Calculated properties

Task: estimate the DFT-HSE06 result for a vacancy of O next to a vacancy of O in HfO2 in Pca21 (in its lowest form at each charge) (remark: the pair may not be bound; not checked against measurements).
Answer: strain derivative of the defect formation energy, dE_f/dε, for biaxial tension in the (001) plane, q = +4, E_F at the VBM 36 meV/% and ∂E_form/∂ε for [100] uniaxial loading with free lateral relaxation, tensile strain positive, charge +4, Fermi energy at the VBM 14 meV/%

Task: estimate the DFT-HSE06 result for interstitial Mo in α-Al2O3 in R-3c (in its lowest form at each charge) (remark: the supercell may bias an open shell's anisotropy; not checked against measurements).
Answer: strain derivative of the defect formation energy, dE_f/dε, for biaxial tension in the (001) plane, q = +2, E_F at the VBM -256 meV/% and ∂E_form/∂ε for [100] uniaxial loading with free lateral relaxation, tensile strain positive, charge +2, Fermi energy at the VBM -90 meV/%

Q: What does DFT-r2SCAN give for the C_O–C_O pair in β-Ga2O3 in C2/m (lowest formation energy configuration for each q) (remark: the supercell may bias an open shell's anisotropy; not checked against measurements)?
A: The strain derivative of the defect formation energy, dE_f/dε, for biaxial tension in the (001) plane, q = -1, E_F at the VBM is -249 meV/% and the ∂E_form/∂ε for [100] uniaxial loading with free lateral relaxation, tensile strain positive, charge -1, Fermi energy at the VBM is -100 meV/%.

Task: estimate the DFT-HSE06 result for the V_O–V_Si pair in hafnon (HfSiO4) (lowest formation energy configuration for each q) (remark: the supercell may bias an open shell's anisotropy; not checked against measurements).
Answer: strain derivative of the defect formation energy, dE_f/dε, for biaxial tension in the (001) plane, q = -3, E_F at the VBM -93 meV/%, dE_f/dε for uniaxial stress ∥ [100] (ε > 0 in tension, q = -3, E_F = E_VBM, min. over orientations) -45 meV/% and formation energy change per unit tensile strain under [100] uniaxial stress, highest value over orientations, q = -3, E_F at the valence band maximum -43 meV/%

Q: What does DFT-HSE06 give for a F_O center in hexagonal La2O3 (lowest formation energy configuration for each q) (remark: unreliable, as a carrier is only weakly bound; not checked against measurements)?
A: The strain derivative of the defect formation energy, dE_f/dε, for biaxial tension in the (001) plane, q = -1, E_F at the VBM is -134 meV/%, the dE_f/dε for uniaxial stress ∥ [100] (ε > 0 in tension, q = -1, E_F = E_VBM, min. over orientations) is -24 meV/% and the formation energy change per unit tensile strain under [100] uniaxial stress, highest value over orientations, q = -1, E_F at the valence band maximum is -22 meV/%.

Task: estimate the DFT-HSE06 result for the N_O–N_O pair in cubic In2O3 (lowest formation energy configuration for each q) (remark: the supercell may bias an open shell's anisotropy; not checked against measurements).
Answer: min. slope of formation energy vs. (001) biaxial tensile strain across orientational variants of the defect, q = +1, E_F = VBM -110 meV/%, maximum dE_f/dε over defect orientations for biaxial tensile strain in the (001) plane, q = +1, E_F at the VBM 53 meV/%, dE_f/dε for uniaxial stress ∥ [110] (ε > 0 in tension, q = +1, E_F = E_VBM, min. over orientations) -37 meV/% and formation energy change per unit tensile strain under [110] uniaxial stress, highest value over orientations, q = +1, E_F at the valence band maximum 61 meV/%

Q: What does DFT-HSE06 give for Si on Zr's site in monoclinic ZrO2 in P21/c (in its lowest form at each charge) (remark: the supercell may bias an open shell's anisotropy; not checked against measurements)?
A: The strain derivative of the defect formation energy, dE_f/dε, for biaxial tension in the (001) plane, q = -1, E_F at the VBM is -46 meV/% and the ∂E_form/∂ε for [100] uniaxial loading with free lateral relaxation, tensile strain positive, charge -1, Fermi energy at the VBM is -69 meV/%.

Q: What does DD-r²SCAN give for a Pt_Mg center in B1 MgO (lowest formation energy configuration for each q) (remark: the supercell may bias an open shell's anisotropy; not checked against measurements)?
A: The min. slope of formation energy vs. (001) biaxial tensile strain across orientational variants of the defect, q = +1, E_F = VBM is -124 meV/%, the maximum dE_f/dε over defect orientations for biaxial tensile strain in the (001) plane, q = +1, E_F at the VBM is 13 meV/%, the dE_f/dε for uniaxial stress ∥ [110] (ε > 0 in tension, q = +1, E_F = E_VBM, min. over orientations) is -58 meV/% and the formation energy change per unit tensile strain under [110] uniaxial stress, highest value over orientations, q = +1, E_F at the valence band maximum is 6 meV/%.

Task: estimate the DFT-HSE06 result for a C_Si center in low quartz (SiO2) (lowest formation energy configuration for each q) (remark: the supercell may bias an open shell's anisotropy; not checked against measurements).
Answer: strain derivative of the defect formation energy, dE_f/dε, for biaxial tension in the (001) plane, q = +1, E_F at the VBM 66 meV/%, dE_f/dε for uniaxial stress ∥ [100] (ε > 0 in tension, q = +1, E_F = E_VBM, min. over orientations) 3 meV/% and formation energy change per unit tensile strain under [100] uniaxial stress, highest value over orientations, q = +1, E_F at the valence band maximum 82 meV/%

Q: What does DD-r²SCAN give for N on O's site next to Si on Hf's site in HfZrO4 in Pc (an ordered alloy, in its lowest form at each charge) (remark: the supercell may bias an open shell's anisotropy; not checked against measurements)?
A: The strain derivative of the defect formation energy, dE_f/dε, for biaxial tension in the (001) plane, q = +2, E_F at the VBM is -75 meV/% and the ∂E_form/∂ε for [100] uniaxial loading with free lateral relaxation, tensile strain positive, charge +2, Fermi energy at the VBM is -108 meV/%.

Q: What does HSEsol give for Sn on Ga's site next to Zn on Ga's site in InGaZnO4 in P2/m (with its cations ordered, in its lowest form at each charge) (remark: the supercell may bias an open shell's anisotropy; not checked against measurements)?
A: The strain derivative of the defect formation energy, dE_f/dε, for biaxial tension in the (001) plane, q = +1, E_F at the VBM is -47 meV/% and the ∂E_form/∂ε for [100] uniaxial loading with free lateral relaxation, tensile strain positive, charge +1, Fermi energy at the VBM is -9 meV/%.

Task: estimate the DD-r²SCAN result for the Mg_Si–O_i pair in β-Si3N4 (lowest formation energy configuration for each q) (remark: the supercell may bias an open shell's anisotropy; not checked against measurements).
Answer: strain derivative of the defect formation energy, dE_f/dε, for biaxial tension in the (001) plane, q = -1, E_F at the VBM -262 meV/%, dE_f/dε for uniaxial stress ∥ [100] (ε > 0 in tension, q = -1, E_F = E_VBM, min. over orientations) -103 meV/% and formation energy change per unit tensile strain under [100] uniaxial stress, highest value over orientations, q = -1, E_F at the valence band maximum -56 meV/%

Task: estimate the DD-r²SCAN result for the In_Sn–H_i pair in rutile SnO2 in P42/mnm (lowest formation energy configuration for each q) (remark: the supercell may bias an open shell's anisotropy; not checked against measurements).
Answer: strain derivative of the defect formation energy, dE_f/dε, for biaxial tension in the (001) plane, q = +1, E_F at the VBM -123 meV/%, dE_f/dε for uniaxial stress ∥ [100] (ε > 0 in tension, q = +1, E_F = E_VBM, min. over orientations) -51 meV/% and formation energy change per unit tensile strain under [100] uniaxial stress, highest value over orientations, q = +1, E_F at the valence band maximum 2 meV/%